Formula; System; Theory; Largest displacement of an atom of the sheet [Å]; Net spin moment [μB]
one NH3 molecule on free-standing graphene with a six-atom hole (one ring) whose 6 rim atoms are replaced by O; in its physisorption well; r2SCAN+rVV10; 0.02; 0.00